Simulation summary

Formula  Symmetry  Theory  Result
C4H8B8N2  C2/c, monoclinic  r²SCAN+rVV10  elastic constant C11 23.6 GPa; elastic constant C12 5.6 GPa; elastic constant C13 6.6 GPa; elastic constant C22 15.8 GPa; elastic constant C23 5.7 GPa; elastic constant C33 14.7 GPa
K2CmF6  Immm  r²SCAN  mean Bader atomic volume of potassium 18.7 Å³; average QTAIM atomic volume of Cm 14.9 Å³; mean Bader atomic volume of fluorine 15.4 Å³
TiSiTe3  R-3, rhombohedral  r²SCAN+rVV10  main component V_zz of the EFG tensor at Ti -3.99 ×10²¹ V/m²; EFG asymmetry (Ti) 0.21; unsigned quadrupole coupling constant (QCC) of Ti 23.8 MHz; position of the highest-frequency peak in the titanium NQR spectrum 5.09 MHz; main component V_zz of the EFG tensor at Si -3.54 ×10²¹ V/m²; EFG asymmetry (Si) 0.06
rubidium bismuth mercury chloride RbBiHgCl6  P-31c, trigonal  r²SCAN+rVV10  calculated direct band gap 3.53 eV; calculated band-gap energy (incl. SOC) 3.35 eV
cesium rubidium neptunium fluoride CsRb2NpF8  I-4m2, tetragonal  r²SCAN  heat of formation -3.38 eV atom⁻¹
seligmannite CuPbAsS3  -  r²SCAN  elastic constant C11 72.4 GPa; elastic constant C12 21.8 GPa; elastic constant C13 28.2 GPa; elastic constant C22 47.3 GPa; elastic constant C23 19.4 GPa; elastic constant C33 34.7 GPa
CdGa2Br2Cl6  P-3  r²SCAN+rVV10  in-plane electron effective mass m*_ab 0.51 m0; electron mass parallel to the c-axis 0.42 m0
manganese rhodium telluride Mn2RhTe6  P-31m, trigonal  r²SCAN+rVV10  elastic constant C11 83.8 GPa; elastic constant C12 31.2 GPa; elastic constant C13 28.2 GPa; elastic constant C33 41.7 GPa; elastic constant C44 15.7 GPa; elastic constant C15 9.1 GPa
AuY4C2Sb  P-6m2, hexagonal  r²SCAN  heat of formation -0.71 eV atom⁻¹
potassium neodymium samarium sulfide K2NdSmS4  P2/m, monoclinic  r²SCAN+rVV10 shifted to the HSE06 gap  RI (long-wavelength limit) 2.17; optical dielectric constant 4.73; refractive index at 589 nm 2.28; birefringence Δn at long wavelengths 0.118; birefringence (λ = 589 nm) 0.149; Abbe no. 14
intermetallic Mg2CoSn2  P21/m, monoclinic  r²SCAN  average Bader charge of Mg 1.51 e; average Bader charge of Co -0.98 e; average Bader charge of Sn -1.02 e
magnesium cobalt rhodium silicide MgCoRhSi  F-43m, cubic  r²SCAN  ε_2 at 0.5 eV excluding the intraband (Drude) term 26; ε_2 at 0.75 eV excluding the intraband (Drude) term 18; ε_2 at 1 eV excluding the intraband (Drude) term 19; ε_2 at 1.25 eV excluding the intraband (Drude) term 19; ε_2 at 1.5 eV excluding the intraband (Drude) term 26; ε_2 at 2 eV excluding the intraband (Drude) term 17
ZnKBP2O8  C2/c, monoclinic  r²SCAN  elastic constant C44 28.6 GPa; elastic constant C55 21.6 GPa; elastic constant C66 13.3 GPa; elastic constant C15 4.4 GPa; elastic constant C25 -11.5 GPa; elastic constant C35 1.5 GPa
intermetallic Sr3Ni2Sn4  C2/m, monoclinic  r²SCAN  heat of formation -0.54 eV atom⁻¹
intermetallic In2Ga2Sn  C2/m, monoclinic  r²SCAN  volume-normalized absorption cross section of a small nanosphere in water (400–700 nm) 4.5 μm²/μm³; volume-normalized absorption cross section of a small nanosphere in water (700–1350 nm) 1.2 μm²/μm³
intermetallic Hf2Cu2Sn  Cmmm, orthorhombic  r²SCAN  density of states at the Fermi level with spin-orbit coupling 0.73 per eV per atom
fergusonite-type TaNdO4  -  r²SCAN  main component V_zz of the EFG tensor at Ta -26.3 ×10²¹ V/m²; EFG asymmetry (Ta) 0.11; unsigned quadrupole coupling constant (QCC) of Ta 2019 MHz; position of the highest-frequency peak in the tantalum NQR spectrum 432 MHz
intermetallic V5Co8  R-3m, rhombohedral  r²SCAN  plasma frequency ω_p 1.83 eV; root-mean-square Fermi velocity 1.48 ×10⁵ m/s; ρ_0λ product 24.6 ×10⁻¹⁶ Ω m²; smallest principal plasma frequency 1.42 eV; largest principal plasma frequency 2.01 eV; ρ × λ (best axis) 20.3 ×10⁻¹⁶ Ω m²
SrAl4Se7  Pmn21  HSE  calculated band gap E_g 3.52 eV
intermetallic LiLaTl2  Fm-3m, cubic  r²SCAN  mean Bader atomic volume of lithium 4.4 Å³; mean Bader atomic volume of lanthanum 24.9 Å³; mean Bader atomic volume of thallium 39.2 Å³
RbNa5P2  Immm  r²SCAN  electronic band gap at the r2SCAN level without SOC 0.34 eV
VHgTeO6  C2/c, monoclinic  r²SCAN shifted to the HSE06 gap  RI at 589 nm (23° from the c axis) 2.00; n(589 nm) at 30° from the a axis 2.17; refractive index for 589 nm light polarised parallel to the b-axis 2.25
Ba2Ga3Al4Ge  P-4m2  r²SCAN  Ba 5d projected DOS at the Fermi level (states/eV per Ba atom) 0.17; Ga 4s projected DOS at the Fermi level (states/eV per Ga atom) 0.029; Ga 4p projected DOS at the Fermi level (states/eV per Ga atom) 0.22; Al 3p projected DOS at the Fermi level (states/eV per Al atom) 0.14; Ge 4s projected DOS at the Fermi level (states/eV per Ge atom) 0.066; Ge 4p projected DOS at the Fermi level (states/eV per Ge atom) 0.22
calcium silver carbide Ca3AgC  P-1, triclinic  r²SCAN  main component V_zz of the EFG tensor at Ag -4.67 ×10²¹ V/m²; EFG asymmetry (Ag) 0.62; main component V_zz of the EFG tensor at C -5.94 ×10²¹ V/m²; EFG asymmetry (C) 0.07
intermetallic BaMg2Zn3  Cmcm, orthorhombic  r²SCAN  real part of the dielectric constant at a wavelength of 633 nm -11; imaginary part of the dielectric constant at a wavelength of 633 nm 23
Cm2Se2S  Cmcm  r²SCAN+rVV10  m_e* along a 0.30 m0; electron mass parallel to the b-axis 0.69 m0; electron mass parallel to the c-axis 0.84 m0
barium vanadium oxide Ba12V4O19  C2/m, monoclinic  r²SCAN+U  saturation magnetic polarisation J_s 0.11 T; electron spin polarisation at ε_F 100 %
rhodium platinum zinc germanide RhPtZn4Ge2  P-6m2, hexagonal  r²SCAN  shear modulus μ 43.8 GPa; tensile modulus 118 GPa; Poisson's ratio (μ) 0.35; mass density 9.44 g/cc; bulk modulus (K) 132 GPa; universal elastic anisotropy index 1.3
IrSbS  Pbca, orthorhombic  r²SCAN  main component V_zz of the EFG tensor at Sb 42.7 ×10²¹ V/m²; EFG asymmetry (Sb) 0.11; unsigned quadrupole coupling constant (QCC) of Sb 560 MHz; position of the highest-frequency peak in the antimony NQR spectrum 168 MHz; main component V_zz of the EFG tensor at S 3.57 ×10²¹ V/m²; EFG asymmetry (S) 0.80
sodium silver beryllium fluoride NaAgBe2F6  C2/c, monoclinic  r²SCAN shifted to the HSE06 gap  RI (long-wavelength limit) 1.43; optical dielectric constant 2.04; refractive index at 589 nm 1.44; birefringence Δn at long wavelengths 0.004; birefringence (λ = 589 nm) 0.004; Abbe no. 94
Mg5Sn3  Cmmm  r²SCAN  ε_2 at 0.5 eV excluding the intraband (Drude) term 25; ε_2 at 0.75 eV excluding the intraband (Drude) term 27; ε_2 at 1 eV excluding the intraband (Drude) term 35; ε_2 at 1.25 eV excluding the intraband (Drude) term 48; ε_2 at 1.5 eV excluding the intraband (Drude) term 48; ε_2 at 2 eV excluding the intraband (Drude) term 35
SrMgCrP2O8  P-1, triclinic  r²SCAN+U  Cr 3d orbital occupancy per atom 4.4; centre of gravity of the occupied Cr 3d states with respect to the top of the valence band -1.78 eV; P 3p orbital occupancy per atom 1.0; centre of gravity of the occupied P 3p states with respect to the top of the valence band -7.67 eV; O 2p orbital occupancy per atom 5.1; centre of gravity of the occupied O 2p states with respect to the top of the valence band -5.39 eV